Calculated properties

[r2SCAN] Zn₂GeSe₄ (I-42m, #121): highest electromechanical coupling k² in the thickness-shear mode = 0.2 %, maximum e31,f of a clamped film = 0.10 C m⁻², highest figure of merit for piezoelectric energy harvesting = 0.11 GPa
[r2SCAN] Zn₃Ga₂Se₆ (R3, #146): highest electromechanical coupling k² in the thickness-shear mode = 0.2 %, maximum e31,f of a clamped film = 0.07 C m⁻², highest figure of merit for piezoelectric energy harvesting = 0.06 GPa
[r2SCAN] Li₂CuSb (F-43m, #216): highest electromechanical coupling k² in the thickness-shear mode = 2.9 %, maximum e31,f of a clamped film = 0.61 C m⁻², highest figure of merit for piezoelectric energy harvesting = 1.9 GPa
[r2SCAN] CdZnO₂ (Pna2₁, #33): highest electromechanical coupling k² in the thickness-shear mode = 23.6 %, maximum e31,f of a clamped film = 1.69 C m⁻², highest figure of merit for piezoelectric energy harvesting = 24.5 GPa
[r2SCAN] Ag₃CrO₄F (P-43m, #215): highest electromechanical coupling k² in the thickness-shear mode = 37.4 %, maximum e31,f of a clamped film = 1.01 C m⁻², highest figure of merit for piezoelectric energy harvesting = 10.0 GPa
[r2SCAN] CaScAlSiO₆ (C2, #5): highest electromechanical coupling k² in the thickness-shear mode = 0.7 %, maximum e31,f of a clamped film = 0.21 C m⁻², highest figure of merit for piezoelectric energy harvesting = 0.47 GPa
[r2SCAN] Bi14O16(SeO4)5 (C2): highest electromechanical coupling k² in the thickness-shear mode = 1.3 %, maximum e31,f of a clamped film = 0.50 C m⁻², highest figure of merit for piezoelectric energy harvesting = 1.0 GPa
[r2SCAN] BaSrMgTeO₆ (F-43m, #216): highest electromechanical coupling k² in the thickness-shear mode = 0.6 %, maximum e31,f of a clamped film = 0.30 C m⁻², highest figure of merit for piezoelectric energy harvesting = 0.6 GPa
[r2SCAN] AgInS₂ (Pna2₁, #33): highest electromechanical coupling k² in the thickness-shear mode = 5.2 %, maximum e31,f of a clamped film = 0.45 C m⁻², highest figure of merit for piezoelectric energy harvesting = 2.4 GPa
[r2SCAN] MgNb₄O₁₀ (P1, #1): highest electromechanical coupling k² in the thickness-shear mode = 2.0 %, maximum e31,f of a clamped film = 0.96 C m⁻², highest figure of merit for piezoelectric energy harvesting = 5.0 GPa
[r2SCAN+U and HSE06] LiFe₂F₆ (P4₂nm, #102): highest electromechanical coupling k² in the thickness-shear mode = 0.4 %, maximum e31,f of a clamped film = 0.20 C m⁻², highest figure of merit for piezoelectric energy harvesting = 0.57 GPa
[r2SCAN] Ca2YSbO6 (Pc): highest electromechanical coupling k² in the thickness-shear mode = 3.8 %, maximum e31,f of a clamped film = 1.63 C m⁻², highest figure of merit for piezoelectric energy harvesting = 8.6 GPa